Calculated properties

AlHI adsorbed on the Al/Sc termination of Al3Sc(111)
functional: rev-vdW-DF2
net Bader charge on the adsorbate: -0.38 e
work function change on adsorption (one adsorbate per 1.16 nm²): 0.36 eV
highest harmonic wavenumber of the adsorbate: 1462 cm-1